crystal  system  functional  result
gaseous Y(SiH3)3  name: tris(silyl)yttrium  ωB97M-V//ωB97X-D3(BJ)  Y 4d character of the added electron's orbital in the geometry-optimised anion 52 %; Y 5s character of the added electron's orbital in the geometry-optimised anion 25 %; fraction of the relaxed anion's excess-electron orbital outside the occupied free-atom shells 17 %; rms radius of the added electron's orbital at the anion equilibrium geometry 2.0 Å
gaseous YH  name: yttrium monohydride  ωB97M-V//ωB97X-D3(BJ)  Y 4d character of the added electron's orbital in the geometry-optimised anion 81 %; fraction of the relaxed anion's excess-electron orbital outside the occupied free-atom shells 19 %; rms radius of the added electron's orbital at the anion equilibrium geometry 1.8 Å